Relaxed structures from a DFT study of these cases:
- a regular Si-Si bond with added H and Cl near the interface of SiO2 on Si0.75Ge0.25(001) strained to Si
- a regular Si-Si bond near the interface of SiO2 on Si0.75Ge0.25(001) strained to Si

They can include metastable forms and reference structures, such as a clean host or a free molecule. Learned potentials proposed many of the starting structures, and made any amorphous part.

A periodic cell (ClGe20H7O69Si113), relaxed in r2SCAN:
210
Lattice="10.8886 0 0 0 10.8886 0 0.5327 0.1803 30.2467" pbc="T T T"
O 2.813 8.203 0.138
O 8.328 2.718 0.239
Si 4.415 4.112 0.645
Si 1.652 7.112 0.577
Si 3.933 9.327 0.611
Si 1.28 1.305 0.708
Si 7.455 7.387 0.739
Si 9.144 9.112 0.731
Si 7.254 1.576 0.761
Si 9.44 3.794 0.82
Si 2.812 5.421 1.822
Si 2.829 0.049 1.948
Si 8.322 5.536 1.949
Si 0.098 8.213 1.95
Si 5.583 8.213 1.918
Si 5.694 2.774 2.058
Si 8.299 10.857 2.08
Si 0.05 2.635 2.165
Si 4.208 6.78 3.229
Si 4.22 1.403 3.307
Si 1.507 4.086 3.303
Si 1.479 9.56 3.319
Si 7.012 4.16 3.384
Si 9.706 6.812 3.355
Si 6.856 9.556 3.385
Si 9.622 1.289 3.495
Si 2.878 8.175 4.625
Si 2.881 2.763 4.682
Ge 0.146 5.42 4.74
Ge 5.537 5.454 4.714
Si 8.302 8.193 4.684
Si 8.321 2.762 4.758
Ge 0.137 10.832 4.807
Ge 5.515 10.912 4.768
Ge 1.53 1.398 6.121
Ge 6.941 1.413 6.148
Si 4.2 4.078 6.119
Ge 1.547 6.838 6.104
Ge 6.949 6.841 6.112
Si 4.162 9.497 6.112
Si 9.626 9.489 6.149
Si 9.672 4.061 6.154
Si 0.138 2.725 7.526
Si 5.553 2.759 7.514
Si 2.881 5.44 7.504
Si 8.307 5.431 7.486
Si 5.551 8.189 7.496
Si 11.014 8.168 7.491
Si 2.852 10.871 7.497
Si 8.314 10.891 7.507
Si 4.195 1.374 8.83
Si 9.654 6.808 8.826
Si 6.943 9.53 8.84
Si 9.656 1.369 8.887
Si 1.524 4.065 8.856
Si 6.953 4.083 8.863
Si 4.215 6.816 8.874
Si 1.491 9.513 8.857
Si 2.886 2.723 10.23
Si 8.309 2.75 10.247
Ge 11.014 5.432 10.196
Si 2.861 8.183 10.234
Si 8.3 8.158 10.186
Ge 5.559 10.901 10.2
Ge 5.584 5.434 10.264
Ge 11.008 10.852 10.269
Ge 6.912 1.396 11.644
Si 4.218 4.053 11.645
Si 9.656 4.119 11.618
Ge 1.503 6.792 11.637
Si 4.231 9.528 11.599
Si 9.606 9.458 11.616
Ge 1.552 1.352 11.656
Ge 6.985 6.831 11.676
Si 11.022 2.774 12.932
Si 8.227 10.801 12.949
Si 2.902 5.42 13.009
Si 10.927 8.089 13.001
Si 5.569 8.215 12.999
Si 2.938 10.833 13.036
Si 5.556 2.758 13.082
Si 8.354 5.453 13.077
Si 9.579 1.364 14.12
Si 1.509 9.363 14.243
Si 1.544 4.052 14.34
Si 4.242 6.841 14.341
Si 6.965 4.126 14.421
Si 6.904 9.515 14.432
Si 4.24 1.361 14.464
Si 9.656 6.799 14.544
H 1.489 1.302 14.86
Si 0.436 0.276 15.165
Si 8.348 2.66 15.621
Si 2.78 8.069 15.715
Si 2.941 2.804 15.815
Ge 11.096 5.356 15.818
Ge 5.692 5.628 15.789
Si 8.223 8.188 15.866
Ge 5.599 10.892 15.901
O 0.296 0.329 16.799
Si 10.044 3.547 16.934
Si 4.169 4.393 17.014
Si 3.897 9.604 17.023
Si 7.348 1.171 17.109
O 2.143 2.164 17.13
Si 1.829 6.446 17.175
O 8.568 0.132 17.525
Si 0.601 1.785 17.489
Ge 6.767 7.095 17.485
O 3.026 5.42 17.604
Si 9.033 9.464 17.628
H 2.931 10.56 17.624
O 10.466 8.831 18.093
O 5.01 3.806 18.28
H 9.573 3.941 18.273
O 6.888 1.962 18.458
O 1.219 6.939 18.605
Si 5.17 8.59 18.636
O 0.395 1.504 19.041
Si 6.311 3.331 19.108
O 9.574 6.393 19.074
Si 10.718 7.57 19.137
O 7.497 4.446 19.156
Si 7.989 6.006 19.343
Cl 8.119 9.038 19.488
O 5.502 9.978 19.481
O 4.66 7.524 19.779
Si 10.869 1.254 20.555
O 5.788 3.027 20.596
O 10.936 8.129 20.639
O 9.258 1.105 20.762
O 7.792 6.289 20.948
O 0.639 10.727 21.009
Si 5.487 10.4 21.052
O 4.543 0.789 21.281
O 0.534 2.526 21.349
O 3.194 2.993 21.282
Si 4.512 7.617 21.397
Si 4.657 2.378 21.55
O 6.963 10.792 21.576
Si 10.881 9.392 21.657
O 1.508 4.908 21.844
O 2.998 7.191 21.766
Si 8.507 0.205 21.896
O 4.866 9.134 21.859
Si 1.772 3.299 22.017
O 5.531 6.617 22.144
O 9.341 9.712 22.072
Si 7.046 6.108 22.379
Si 2.318 6.035 22.668
O 7.051 4.559 22.876
O 0.821 9.066 22.995
O 5.178 2.66 23.059
O 8.603 1.027 23.273
O 3.516 5.242 23.41
O 1.755 2.76 23.533
O 7.708 7 23.563
O 1.393 6.67 23.822
Si 6.233 3.576 23.879
H 2.264 3.213 24.213
Si 0.675 8.053 24.239
O 10.023 7.737 24.511
Si 8.054 1.249 24.762
O 7.182 2.611 24.759
O 5.432 4.496 24.948
Si 3.97 5.164 24.948
Si 8.566 7.235 24.918
O 7.16 10.84 25.185
O 2.843 4.204 25.62
O 4.019 6.63 25.601
O 1.332 8.687 25.552
O 9.333 1.459 25.731
O 8.679 5.827 25.729
O 7.939 8.387 25.88
O 5.424 8.867 25.991
H 2.844 10.64 26.103
Si 6.878 9.578 26.168
O 0.763 2.727 26.411
Si 4.527 7.706 26.698
Si 2.144 9.494 26.69
Si 10.152 2.265 26.863
Si 2.047 3.583 26.883
O 9.337 3.631 27.196
Si 8.947 5.209 27.202
O 3.234 8.45 27.327
O 3.097 2.615 27.636
O 5.257 4.177 27.67
O 6.951 10.191 27.673
O 1.637 4.824 27.822
O 5.383 6.863 27.798
O 1.104 10.029 27.806
O 10.169 6.05 27.891
O 5.383 1.466 27.956
O 10.324 1.228 28.104
O 7.587 5.379 28.052
Si 4.568 2.826 28.268
Si 6.008 5.466 28.341
Si 6.157 0.252 28.717
Si 0.562 5.567 28.768
Si 11.002 10.815 28.809
O 9.904 9.772 29.4
O 1.35 6.777 29.496
H 7.712 7.332 29.55
O 5.092 10.217 29.517
O 7.213 0.958 29.706
O 10.899 4.486 29.826
O 4.447 3.104 29.86
O 5.772 5.373 29.949
H 2.341 2.423 29.963
O 0.913 0.39 30.131

A periodic cell (ClGe20H7O69Si113), relaxed in r2SCAN:
210
Lattice="10.8886 0 0 0 10.8886 0 0.5327 0.1803 30.2467" pbc="T T T"
O 8.332 2.682 0.245
O 2.814 8.174 0.157
Si 4.387 4.097 0.647
Si 1.657 7.083 0.599
Si 3.936 9.296 0.624
Si 1.263 1.25 0.728
Si 7.435 7.339 0.73
Si 9.118 9.065 0.711
Si 7.245 1.546 0.753
Si 9.443 3.754 0.831
Si 2.796 5.389 1.842
Si 8.3 5.486 1.941
Si 0.068 8.166 1.942
Si 5.57 8.162 1.92
Si 5.665 2.727 2.037
Si 2.815 10.889 1.96
Si 8.272 10.805 2.066
Si 0.047 2.595 2.178
Si 4.191 6.736 3.235
Si 4.204 1.354 3.306
Si 1.494 4.042 3.315
Si 9.681 6.756 3.347
Si 1.451 9.504 3.314
Si 6.987 4.101 3.368
Si 6.837 9.502 3.382
Si 9.605 1.226 3.48
Si 2.843 8.114 4.621
Si 2.856 2.701 4.683
Si 8.29 2.689 4.739
Ge 0.109 5.359 4.74
Ge 5.508 5.383 4.699
Si 8.266 8.12 4.675
Ge 0.098 10.757 4.802
Ge 5.484 10.847 4.763
Ge 1.495 1.324 6.104
Ge 6.913 1.339 6.139
Si 4.174 4.014 6.113
Si 9.634 3.984 6.141
Ge 1.511 6.775 6.099
Ge 6.91 6.758 6.1
Si 4.126 9.429 6.104
Si 9.583 9.403 6.138
Si 10.981 2.634 7.508
Si 5.518 2.681 7.5
Si 8.255 5.336 7.471
Si 2.841 5.366 7.49
Si 5.501 8.097 7.479
Si 10.959 8.08 7.486
Si 2.802 10.79 7.483
Si 8.264 10.79 7.494
Si 4.151 1.295 8.801
Si 1.484 3.978 8.823
Si 9.595 6.703 8.811
Si 1.426 9.436 8.839
Si 6.889 9.419 8.825
Si 9.615 1.257 8.862
Si 6.916 3.983 8.865
Si 4.159 6.741 8.872
Si 2.837 2.637 10.198
Si 8.258 2.596 10.229
Ge 5.533 5.344 10.245
Ge 10.941 5.298 10.163
Si 2.764 8.096 10.217
Si 8.25 8.051 10.177
Ge 5.482 10.786 10.157
Ge 10.956 10.761 10.278
Ge 6.86 1.215 11.615
Ge 1.508 1.286 11.646
Si 9.638 3.924 11.585
Si 4.169 3.952 11.615
Ge 1.387 6.687 11.593
Si 9.556 9.345 11.613
Si 4.101 9.48 11.564
Ge 6.935 6.723 11.668
Si 2.791 5.316 12.925
Si 5.451 8.159 12.892
Si 5.5 2.589 13.006
Si 11.004 2.64 13
Si 8.325 5.239 12.982
Si 10.848 7.97 13.016
Si 8.171 10.646 12.972
Si 2.852 10.803 13.067
Si 9.563 1.192 14.165
Si 4.111 6.767 14.175
Si 1.42 9.332 14.235
Si 6.939 3.883 14.306
Si 1.51 4.006 14.373
Si 6.78 9.338 14.413
Si 4.209 1.306 14.499
Si 9.533 6.586 14.486
Ge 5.794 5.646 15.409
Si 10.739 10.528 15.408
Si 7.516 7.356 15.525
Si 2.787 8.064 15.65
Si 8.348 2.511 15.656
Si 3.055 2.916 15.836
Ge 11.071 5.339 15.868
H 9.725 9.542 15.893
Ge 5.602 10.827 15.918
O 0.602 0.38 16.639
Si 10.061 3.472 16.926
Si 4.303 4.638 16.985
Si 3.935 9.533 17.051
Si 7.301 1.121 17.236
O 2.26 2.304 17.165
Si 1.817 6.561 17.167
Si 0.729 1.789 17.414
O 3.084 5.586 17.559
H 2.949 10.461 17.665
Ge 7.255 7.648 17.839
O 8.364 10.922 17.915
H 9.609 3.812 18.29
O 5.106 4.087 18.282
O 6.823 2.107 18.448
O 10.22 8.97 18.412
Si 8.644 9.391 18.386
O 1.259 7.204 18.571
Si 5.311 8.737 18.729
O 0.449 1.367 18.933
Si 6.388 3.532 19.093
O 7.611 4.612 19.054
Si 10.81 7.73 19.327
O 9.778 6.45 19.363
Si 8.169 6.098 19.495
O 5.685 10.162 19.498
O 4.798 7.704 19.893
Cl 8.173 8.971 20.396
Si 11.034 1.423 20.496
O 5.911 3.279 20.61
O 9.435 1.337 20.824
O 11.123 8.375 20.794
O 0.725 2.832 20.992
O 7.895 6.144 21.097
Si 5.677 10.631 21.065
O 0.841 10.987 21.144
O 4.668 0.99 21.204
O 3.34 3.216 21.26
Si 4.782 2.568 21.535
Si 4.698 7.838 21.509
O 7.104 0.276 21.621
O 1.68 5.191 21.679
Si 1.868 3.569 21.846
Si 11.072 9.664 21.815
O 3.173 7.472 21.905
O 5.111 9.359 21.914
Si 8.661 0.518 22
O 5.671 6.79 22.255
O 9.591 10.109 22.341
Si 7.136 6.16 22.518
Si 2.431 6.245 22.648
O 5.248 2.757 23.075
O 7.088 4.651 23.104
O 0.994 9.27 23.146
O 1.629 3.016 23.338
O 8.62 1.379 23.355
O 3.559 5.371 23.414
O 7.858 7.096 23.624
O 1.434 6.79 23.786
Si 6.218 3.64 24.02
H 2.089 3.4 24.093
Si 0.785 8.171 24.307
O 10.132 7.873 24.595
Si 8.02 1.338 24.844
O 7.084 2.654 24.965
O 5.352 4.54 25.046
Si 3.906 5.23 24.975
Si 8.688 7.322 24.991
O 7.185 10.848 25.124
O 2.742 4.253 25.557
O 3.933 6.67 25.687
O 1.467 8.694 25.653
O 8.787 5.898 25.78
O 9.267 1.456 25.863
O 8.021 8.452 25.947
O 5.484 8.828 25.941
Si 6.903 9.605 26.143
H 2.878 10.733 26.188
O 0.744 2.696 26.381
Si 4.562 7.737 26.729
Si 2.007 3.591 26.839
Si 2.226 9.561 26.78
Si 10.154 2.274 26.927
O 9.388 3.67 27.249
Si 8.973 5.241 27.249
O 3.353 8.564 27.419
O 3.085 2.645 27.573
O 6.911 10.237 27.637
O 5.251 4.179 27.692
O 1.579 4.81 27.794
O 5.412 6.871 27.813
O 1.153 10.061 27.882
O 5.325 1.466 27.988
O 7.58 5.367 28.047
O 10.149 6.087 28.002
O 10.369 1.253 28.176
Si 4.527 2.842 28.267
Si 6.008 5.462 28.356
Si 6.13 0.258 28.718
Si 0.565 5.549 28.803
Si 10.995 10.803 28.86
O 9.879 9.737 29.379
O 1.396 6.741 29.502
H 7.68 7.294 29.543
O 5.105 10.198 29.54
O 7.212 0.958 29.68
H 2.303 2.294 29.905
O 4.358 3.127 29.854
O 10.933 4.453 29.862
O 5.767 5.354 29.964
O 0.835 0.32 30.241

A periodic cell (ClGe20H7O69Si113), relaxed in r2SCAN:
210
Lattice="10.8886 0 0 0 10.8886 0 0.5327 0.1803 30.2467" pbc="T T T"
O 2.823 8.202 0.144
O 8.342 2.716 0.247
Si 4.42 4.123 0.636
Si 1.662 7.108 0.583
Si 3.944 9.325 0.621
Si 1.285 1.308 0.705
Si 9.157 9.113 0.742
Si 7.262 1.574 0.76
Si 9.452 3.789 0.837
Si 7.466 7.388 0.751
Si 2.825 5.425 1.836
Si 2.838 0.057 1.95
Si 5.595 8.216 1.934
Si 8.337 5.539 1.963
Si 0.112 8.215 1.959
Si 5.704 2.785 2.052
Si 8.309 10.861 2.09
Si 0.06 2.628 2.183
Si 4.221 6.787 3.247
Si 4.23 1.417 3.313
Si 1.519 4.089 3.318
Si 1.494 9.569 3.327
Si 7.022 4.165 3.392
Si 9.718 6.821 3.371
Si 6.869 9.563 3.401
Si 9.631 1.289 3.514
Si 2.895 8.191 4.639
Si 2.899 2.778 4.703
Ge 5.556 5.464 4.731
Si 8.319 8.205 4.706
Ge 5.529 0.041 4.779
Si 8.336 2.774 4.773
Ge 0.162 5.432 4.758
Ge 0.157 10.838 4.825
Ge 1.543 1.414 6.143
Si 4.218 4.098 6.145
Ge 1.563 6.859 6.119
Ge 6.967 6.852 6.137
Si 4.178 9.517 6.128
Ge 6.956 1.43 6.165
Si 9.685 4.078 6.174
Si 9.649 9.498 6.174
Si 5.578 2.781 7.54
Si 8.326 5.446 7.518
Si 2.902 5.476 7.525
Si 0.146 8.175 7.526
Si 5.571 8.213 7.515
Si 2.87 10.891 7.52
Si 8.344 10.918 7.52
Si 0.156 2.751 7.551
Si 6.98 9.552 8.844
Si 4.216 1.399 8.852
Si 9.67 1.403 8.919
Si 1.546 4.104 8.874
Si 6.974 4.102 8.904
Si 9.682 6.808 8.871
Si 4.233 6.853 8.908
Si 1.509 9.535 8.886
Si 2.918 2.776 10.241
Si 8.327 8.183 10.203
Ge 5.607 10.931 10.198
Si 8.331 2.778 10.308
Ge 11.038 5.43 10.263
Ge 5.601 5.463 10.296
Si 2.882 8.224 10.28
Ge 11.028 10.888 10.293
Si 9.62 9.497 11.632
Si 4.29 9.585 11.61
Ge 1.576 1.418 11.653
Ge 6.911 1.425 11.694
Si 4.235 4.091 11.692
Si 9.688 4.113 11.717
Ge 1.526 6.819 11.686
Ge 7.014 6.86 11.694
Si 3.053 0.107 12.996
Si 11.065 2.743 13.046
Si 5.592 8.242 13.013
Si 10.963 8.165 13.022
Si 8.217 10.806 12.98
Si 2.917 5.444 13.074
Si 8.389 5.514 13.122
Si 5.571 2.808 13.15
Si 1.659 9.505 14.078
Si 9.573 1.312 14.209
Si 1.56 4.082 14.436
Si 4.285 6.88 14.377
Si 7.011 4.165 14.467
Si 6.901 9.521 14.475
Si 4.242 1.468 14.593
Si 9.657 6.903 14.584
Si 0.317 10.931 15.244
Si 8.397 2.698 15.678
Si 2.801 8.181 15.651
Ge 11.082 5.443 15.839
Ge 5.737 5.666 15.834
Ge 5.624 10.926 15.934
Si 3.001 2.985 15.997
Si 8.2 8.233 15.962
O 1.061 1.185 16.12
Cl 11.031 9.53 16.766
Si 10.043 3.67 17.02
Si 7.337 1.248 17.149
Si 4.15 4.631 17.129
Si 3.933 9.624 17.051
Si 1.753 6.648 17.151
Si 0.781 2.067 17.471
O 2.296 2.669 17.515
Ge 6.793 7.079 17.543
O 8.576 0.281 17.66
O 3 5.7 17.654
H 3.004 10.591 17.7
Si 8.655 9.528 17.857
H 9.499 4.031 18.336
O 6.718 2.077 18.406
O 4.94 4.067 18.442
O 0.985 7.251 18.472
Si 5.16 8.501 18.647
H 7.436 9.299 18.638
O 0.376 1.157 18.746
O 9.72 8.883 18.939
Si 6.224 3.413 19.167
O 7.467 4.452 19.295
O 9.563 6.276 19.302
Si 10.561 7.563 19.379
Si 7.95 6.001 19.454
O 5.565 9.86 19.502
O 4.609 7.468 19.805
Si 10.926 1.105 20.329
O 5.759 2.996 20.639
O 9.327 1.011 20.657
O 0.624 2.47 20.948
O 11.076 7.951 20.868
O 0.707 10.634 20.937
O 7.685 6.401 21.02
Si 5.535 10.317 21.052
O 4.595 0.712 21.281
O 3.195 2.904 21.316
Si 4.466 7.578 21.42
O 7.041 10.693 21.482
Si 4.655 2.297 21.576
O 1.495 4.875 21.687
Si 10.96 9.345 21.702
Si 8.569 0.149 21.819
Si 1.705 3.254 21.849
O 2.941 7.192 21.777
O 4.891 9.078 21.884
O 9.39 9.652 21.988
O 5.422 6.543 22.204
Si 6.954 6.102 22.439
Si 2.238 5.99 22.599
O 7.016 4.532 22.867
O 5.173 2.57 23.084
O 0.837 9.14 23.108
O 8.617 0.985 23.197
O 1.446 2.745 23.359
O 3.405 5.179 23.374
O 1.266 6.612 23.723
O 7.572 6.979 23.653
Si 6.215 3.529 23.869
H 1.929 3.153 24.085
Si 0.617 7.999 24.235
O 9.94 7.73 24.414
Si 8.078 1.214 24.697
O 7.204 2.578 24.72
O 5.377 4.449 24.907
Si 3.914 5.124 24.896
Si 8.525 7.217 24.939
O 7.193 10.802 25.141
O 4.004 6.602 25.537
O 2.794 4.176 25.59
O 1.242 8.48 25.629
O 9.356 1.437 25.668
O 8.699 5.81 25.74
O 7.952 8.369 25.933
O 5.434 8.843 25.944
H 2.725 10.514 25.948
Si 6.881 9.566 26.153
O 0.763 2.695 26.392
Si 4.532 7.674 26.635
Si 2.096 9.395 26.657
Si 10.15 2.23 26.829
Si 2.039 3.561 26.873
O 9.338 3.597 27.179
Si 8.955 5.177 27.208
O 3.249 8.419 27.287
O 3.095 2.601 27.628
O 6.933 10.2 27.648
O 5.26 4.157 27.653
O 5.396 6.834 27.731
O 1.632 4.795 27.822
O 1.113 9.988 27.798
O 10.171 6.016 27.91
O 5.375 1.457 27.966
O 10.314 1.181 28.06
O 7.591 5.346 28.053
Si 4.562 2.82 28.266
Si 6.008 5.449 28.315
Si 6.162 0.248 28.718
Si 0.574 5.546 28.779
Si 11.014 10.794 28.791
O 9.921 9.762 29.409
O 1.368 6.76 29.499
O 5.112 10.206 29.528
H 7.72 7.328 29.562
O 7.226 0.954 29.702
O 10.922 4.473 29.85
O 4.444 3.113 29.856
O 5.754 5.386 29.923
H 2.349 2.45 29.985
O 0.934 0.407 30.094

A periodic cell (ClGe20H7O69Si113), relaxed in r2SCAN:
210
Lattice="10.8886 0 0 0 10.8886 0 0.5327 0.1803 30.2467" pbc="T T T"
O 2.822 8.191 0.155
O 8.326 2.705 0.253
Si 4.399 4.095 0.623
Si 1.666 7.094 0.591
Si 3.946 9.311 0.622
Si 1.267 1.27 0.686
Si 9.141 9.081 0.737
Si 7.254 1.552 0.753
Si 7.447 7.366 0.756
Si 9.432 3.776 0.851
Si 2.817 5.405 1.834
Si 2.822 0.036 1.947
Si 5.581 8.196 1.94
Si 5.674 2.748 2.038
Si 8.306 5.517 1.97
Si 0.094 8.188 1.956
Si 8.297 10.836 2.08
Si 0.052 2.603 2.17
Si 4.201 6.767 3.247
Si 4.207 1.393 3.31
Si 1.502 4.069 3.306
Si 1.466 9.548 3.322
Si 6.984 4.137 3.384
Si 9.695 6.799 3.367
Si 6.853 9.548 3.396
Si 9.614 1.268 3.502
Si 2.866 8.168 4.632
Si 2.874 2.756 4.694
Ge 0.137 5.406 4.747
Ge 5.525 5.438 4.729
Si 8.295 8.184 4.697
Si 8.307 2.747 4.758
Ge 0.12 10.811 4.823
Ge 5.503 10.906 4.772
Ge 1.513 1.39 6.125
Si 4.184 4.075 6.143
Ge 1.53 6.835 6.111
Ge 6.938 6.835 6.121
Si 4.148 9.494 6.118
Ge 6.924 1.408 6.157
Si 9.655 4.054 6.158
Si 9.603 9.477 6.177
Si 11.009 2.719 7.531
Si 5.544 2.757 7.533
Si 2.863 5.448 7.522
Si 8.294 5.426 7.495
Si 5.537 8.189 7.502
Si 10.998 8.154 7.512
Si 2.837 10.87 7.503
Si 8.282 10.886 7.53
Si 4.174 1.376 8.841
Si 9.629 1.375 8.894
Si 1.505 4.065 8.864
Si 6.941 4.09 8.882
Si 4.202 6.832 8.89
Si 9.639 6.791 8.85
Si 1.471 9.518 8.865
Si 6.902 9.528 8.873
Si 2.881 2.741 10.239
Ge 10.983 5.394 10.23
Si 2.843 8.203 10.249
Si 8.282 8.155 10.195
Ge 5.506 10.907 10.243
Si 8.294 2.754 10.271
Ge 5.567 5.446 10.278
Ge 10.986 10.864 10.27
Ge 1.511 1.395 11.647
Ge 1.51 6.769 11.619
Si 9.582 9.476 11.609
Ge 6.875 1.418 11.659
Si 4.212 4.064 11.668
Si 9.641 4.084 11.688
Ge 6.97 6.839 11.692
Si 4.151 9.562 11.672
Si 10.906 8.063 12.943
Si 8.188 10.813 12.94
Si 11.05 2.764 13.027
Si 2.894 5.423 13.035
Si 5.548 8.243 12.998
Si 2.867 0.084 13.11
Si 5.544 2.788 13.129
Si 8.327 5.441 13.104
Si 9.55 1.347 14.147
Si 1.58 9.28 14.13
Si 4.284 6.829 14.332
Si 1.547 4.088 14.426
Si 6.868 9.555 14.424
Si 6.963 4.126 14.502
Si 9.641 6.821 14.511
Si 4.197 1.455 14.552
H 0.449 9.617 15.245
Si 8.36 2.632 15.709
Si 2.846 8.098 15.673
Si 10.631 10.934 15.701
Ge 5.788 5.747 15.829
Si 8.234 8.232 15.795
Si 3.047 3.005 15.939
Ge 11.069 5.43 15.852
Ge 5.557 10.94 15.899
O 1.008 0.886 16.257
Si 10.058 3.615 16.995
Si 3.943 9.596 17.04
Si 4.23 4.624 17.104
Si 7.243 1.185 17.205
Si 1.806 6.587 17.157
Si 9.29 9.758 17.174
Si 0.818 2.011 17.441
O 2.335 2.581 17.41
Ge 6.982 7.131 17.509
O 3.022 5.61 17.64
H 2.952 10.499 17.688
O 8.241 10.881 17.76
H 9.577 3.951 18.346
O 10.107 8.983 18.337
O 4.983 4.012 18.403
O 6.804 2.117 18.456
O 1.168 7.264 18.484
Si 5.361 8.607 18.568
O 0.338 1.2 18.751
O 7.502 4.62 19.109
Si 6.331 3.512 19.157
O 9.7 6.397 19.196
Si 10.666 7.71 19.2
O 5.671 10.051 19.326
Si 8.107 6.128 19.587
O 4.746 7.584 19.698
Cl 7.776 8.287 20.203
Si 10.992 1.312 20.353
O 9.411 1.301 20.737
O 5.897 3.162 20.666
O 11.031 8.267 20.676
O 0.778 2.704 20.78
Si 5.655 10.47 20.897
O 0.774 10.873 21.008
O 4.654 0.832 21.099
O 8.101 5.774 21.213
O 3.327 3.05 21.288
Si 4.727 7.673 21.323
O 7.107 10.984 21.37
Si 4.766 2.386 21.526
O 1.685 5.064 21.595
Si 10.98 9.551 21.666
Si 8.605 0.399 21.832
Si 1.831 3.441 21.755
O 3.206 7.317 21.763
O 5.102 9.199 21.751
O 5.718 6.6 22.009
O 9.448 9.923 22.036
Si 7.141 5.977 22.486
Si 2.441 6.137 22.544
O 0.856 9.203 23.038
O 5.23 2.498 23.074
O 8.556 1.177 23.243
O 1.459 2.915 23.235
O 6.963 4.516 23.161
O 3.553 5.278 23.357
O 7.722 6.963 23.647
O 1.437 6.739 23.651
H 1.839 3.336 24.014
Si 6.138 3.443 24.023
Si 0.718 8.079 24.187
O 10.074 7.724 24.48
Si 8.047 1.214 24.766
O 7.085 2.501 24.934
Si 3.86 5.123 24.922
Si 8.638 7.202 24.951
O 5.196 4.25 25.057
O 7.247 10.725 25.123
O 2.596 4.287 25.517
O 1.387 8.616 25.543
O 4.029 6.568 25.61
O 9.335 1.417 25.729
O 8.778 5.786 25.749
O 8.024 8.331 25.955
O 5.489 8.785 25.957
H 2.839 10.617 26.101
Si 6.933 9.513 26.155
O 0.752 2.658 26.415
Si 4.564 7.657 26.68
Si 2.17 9.449 26.681
Si 2.016 3.566 26.84
Si 10.143 2.21 26.874
O 9.353 3.586 27.237
Si 8.994 5.174 27.227
O 3.289 8.434 27.315
O 3.168 2.64 27.487
O 6.948 10.181 27.643
O 5.356 4.144 27.689
O 5.412 6.831 27.799
O 1.118 9.964 27.805
O 1.648 4.733 27.884
O 10.214 6.014 27.919
O 5.372 1.437 27.98
O 10.321 1.161 28.107
O 7.639 5.386 28.077
Si 4.586 2.825 28.233
Si 6.057 5.45 28.355
Si 6.169 0.225 28.709
Si 0.593 5.528 28.803
Si 11.009 10.75 28.803
O 9.908 9.712 29.4
O 1.393 6.747 29.501
O 5.125 10.182 29.532
H 7.697 7.322 29.567
O 7.236 0.93 29.692
O 4.381 3.128 29.82
H 2.309 2.368 29.91
O 10.911 4.487 29.888
O 5.793 5.355 29.963
O 0.908 0.329 30.135
